Computed values

* As1 Cu2 S4 Sb1 (#14): r²SCAN formation energy -0.3 eV per atom
* Sr(BF4)2 (I4/m): HSE06, on the structure from r²SCAN+rVV10 electronic permittivity in HSE06 1.68